## ScInAlN3 (P3m1), -1.2% uniaxial strain along [0001]
HSE06 hybrid DFT results
calculated lowest direct band-gap energy E_dir: 2.032 eV

## In2GaBNP3 (P1), +2% biaxial strain in the (010) plane, other dimensions held
HSE06 hybrid DFT results
calculated lowest direct band-gap energy E_dir: 0.733 eV
E(ε) − E(0): 10.53 meV per atom
mean in-plane stress (negative in compression): 4.759 GPa

## Ca4Zr3O10 (I4/mmm)
DFT (PBEsol) results
calculated lowest direct band-gap energy E_dir: 3.388 eV

## Pb3ZnSe3Te (Pm)
evGW@r2SCAN results
calculated lowest direct band-gap energy E_dir: 1.907 eV

## In4Ga2AlAs7 (C2), -0.8% biaxial strain in the (001) plane
HSE06 hybrid DFT results
calculated lowest direct band-gap energy E_dir: 0.978 eV
E(ε) − E(0): 1.241 meV per atom
mean in-plane stress (negative in compression): -1.034 GPa

## Pb2TiO4 (I4/mmm), at 3 GPa
DFT (PBEsol) results
calculated lowest direct band-gap energy E_dir: 1.361 eV

## RbMgBiCl6 (P312), at 1.5 GPa
r2SCAN0 results
calculated lowest direct band-gap energy E_dir: 6.044 eV
median optical transition energy: 11.14 eV

## Ca2AuO2Cl (R-3m), +2% biaxial strain in the (0001) plane
RS-DDH results
calculated lowest direct band-gap energy E_dir: 4.901 eV

## LaBiO3 (C2/m)
HSE06 hybrid DFT results
calculated lowest direct band-gap energy E_dir: 3.855 eV
harmonic mean of the directional hole effective masses: 2.134 m_0

## WAlO4 (C2/m), +2.4% biaxial strain in the (001) plane
GLLB-SC results
calculated lowest direct band-gap energy E_dir: 1.989 eV

## brookite (TiO2), +2.25% shear strain between [001] and [010]
r2SCAN meta-GGA results
calculated lowest direct band-gap energy E_dir: 2.701 eV
lab value: unstrained TiO2 (brookite, Pbca): band gap = 3.2 eV

## MgCd5Se2Te4 (P3m1)
r2SCAN meta-GGA results
calculated lowest direct band-gap energy E_dir: 0.902 eV

## Ag2ZnSnS4 (I-42m)
HSE06 hybrid DFT results
calculated lowest direct band-gap energy E_dir: 1.442 eV

## K2Te5 (C2/m)
HSE06 hybrid DFT results
calculated lowest direct band-gap energy E_dir: 1.108 eV

## C6N6O3 (P21), +1.5% biaxial strain in the (001) plane
HSE06+D3(BJ) results
calculated lowest direct band-gap energy E_dir: 3.937 eV

## C16H10CdN4O2 (P-1)
HSE06+D3 results
calculated lowest direct band-gap energy E_dir: 3.526 eV
harmonic mean of the directional hole effective masses: 2.546 m_0